Computed values

| Crystal | Symmetry | Functional | Result | experiment |
|---|---|---|---|---|
| RbHPo | Amm2, no. 38 | r²SCAN+rVV10 | interband ε2 (0.5 eV) 0.00; interband ε2 (0.75 eV) 0.01; interband ε2 (1 eV) 0.09; interband ε2 (1.25 eV) 0.10; interband ε2 (1.5 eV) 0.07; interband ε2 (2 eV) 0.04 | - |
| HfSnB<sub>2</sub>O<sub>6</sub> | R-3, no. 148 | r2SCAN | energy above hull 68 meV/atom; cohesive energy 6.55 eV/atom; density 5.72 g/cm³; formation energy with spin-orbit coupling -2.641 eV/atom | - |
| C<sub>12</sub>H<sub>10</sub>Br<sub>3</sub>N<sub>2</sub>Sb | P-1, no. 2 | r²SCAN+rVV10 | bulk modulus 18 GPa | - |
| tetragonal Al₂CuAgTe₄ | I4̄ | r²SCAN+rVV10 | bulk modulus 54 GPa | - |
| TiO2 | Pnma | r2SCAN | electron density of states mass 3.3 m_e; effective density of conduction states at 300 K 1.5e+20 per cm³; distance to the next conduction band 0.00 eV; hole mass 2.2 m_e; hole density of states mass 2.1 m_e; effective density of valence states at 300 K 7.8e+19 per cm³ | TiO2 (anatase, I41/amd): hole mass 0.8 m_e |
| CaGd2B10O19 | C2 | r2SCAN | effective density of valence states at 300 K 9.4e+20 per cm³; distance to the next valence band of its spin 0.01 eV; distance to the valence top of the other spin 0.06 eV | - |
| SrMgS<sub>2</sub>O<sub>8</sub> | R-3, no. 148 | r2SCAN | elastic constant (C11) 134 GPa; elastic constant (C12) 39.6 GPa; elastic constant (C13) 39.5 GPa; elastic constant (C33) 83.7 GPa; elastic constant (C44) 45.1 GPa; elastic constant (C14) 10.1 GPa | - |
| Ba2ThO4 | Pbam | r2SCAN | energy above hull 0.0 meV/atom; cohesive energy 6.45 eV/atom; density 7.01 g/cm³; formation energy with spin-orbit coupling -3.400 eV/atom | - |
| Sr<sub>6</sub>Li<sub>23</sub> | Fm-3m, no. 225 | r2SCAN | interband ε2 (3 eV) 0.72; interband ε2 (5 eV) 0.60 | - |
| CaBaN | P3m1, no. 156 | r²SCAN+rVV10 | interband ε2 (3 eV) 6.8; interband ε2 (5 eV) 2.8 | - |
| InCr<sub>4</sub>GeN<sub>2</sub> | P-6m2, no. 187 | r2SCAN | electrons per atom (filled shells, Cr 3d) 4.8; band centre from the Fermi level (filled shells, Cr 3d) -2.41 eV; electrons per atom (filled shells, In 5s) 1.1; band centre from the Fermi level (filled shells, In 5s) -6.01 eV; electrons per atom (filled shells, In 5p) 2.2; band centre from the Fermi level (filled shells, In 5p) -3.42 eV | - |
| CdPbSrO<sub>2</sub>Br<sub>2</sub> | Cm, no. 8 | r2SCAN | bulk modulus 40 GPa | - |
| CaPdCu4 | F-43m | r2SCAN | nearest neighbours (Cu–Cu) 2.46 Å; nearest neighbours (Ca–Cu) 2.91 Å; nearest neighbours (Pd–Cu) 2.91 Å | - |
| CuPtYCa | Amm2, no. 38 | r2SCAN | field gradient Vzz (Cu) 4.13 ×10²¹ V/m²; field gradient's asymmetry (Cu) 0.47; quadrupole coupling size (Cu) 22.0 MHz; highest NQR line (Cu) 11.4 MHz | - |
| VCa<sub>3</sub>Cl<sub>8</sub> | R-3m, no. 166 | r²SCAN+SOC | magnetic anisotropy constant 0.013 MJ/m³; magnetic anisotropy energy 0.025 meV per magnetic atom | - |
| PtNi<sub>8</sub>Si<sub>4</sub>B<sub>2</sub> | I-42m, no. 121 | r2SCAN | field gradient Vzz (B) 0.72 ×10²¹ V/m²; field gradient's asymmetry (B) 0.13; quadrupole coupling size (B) 0.711 MHz; highest NQR line (B) 0.357 MHz | - |